Computed values

Formula; System; Functional; Remark; Normal stress (at 15% strain) [GPa]; Normal stress (at 18% strain) [GPa]; Normal stress (at 21% strain) [GPa]
substitutional Ni at the Σ5(310)[001] symmetric tilt grain boundary in fcc Cu; one nickel atom for every 0.20 nm² of grain boundary, elongated normal to it at 0 K with transverse dimensions constrained, 40-site bicrystal of least width 3.6 Å, boundaries separated by 12 Å, strain based on the clean bicrystal's length, positive values tensile; RPBE; "the boundary hardly binds this guest, so it's unlikely to reach this coverage; not fully relaxed"; 8.3; 8.1; 7.7